Task: estimate the rev-vdW-DF2 on r2SCAN+rVV10 geometries result for the reaction Hf-O + NH3 → Hf-NH2 + H-O of one molecule with one Hf-O bond in glassy HfSiO4 (at one 2.11 Å bond picked as typical, with the attacked Hf bonded to 6 O, and the leaving O to 1 Si and 2 Hf at angles of 92° and 135° to the bond) (remark: not checked against measurements; a learned potential made the glass; the search is unsure in glasses with a metal).
Answer: reactant complex energy with respect to the isolated molecule and the empty glass -0.24 eV

Task: estimate the PBEsol ΔSCF on r2SCAN+rVV10 geometries result for an O atom (in CH3O; bonded to C, and to 3 Mo of the surface) of reacted MeOH (split into CH3O (on Mo) and H (on Mo)) on bare Mo(110) (coverage 0.89 per nm²) (remark: not checked against measurements; other products may be lower).
Answer: core-level O 1s binding-energy shift (relative to O bonded to H and C in gaseous MeOH, after adding the adsorbate-free surface's work function) -2.02 eV